Computed values

monoclinic HfO2 in P21/c, interstitial N, charge +1, C1 symmetry | PBEsol at r²SCAN's lattice | d_min(N–O) at the defect: 1.451 angstrom